Computed values

- hexagonal Ba$_3$MgO$_4$ (P6$_3$/mmc): PBEsol+D3 (remark: doubtful: it includes the strain energy of another functional's geometry) energy of mixing from BaO and MgO in the P63/mmc structure 327.8 meV/atom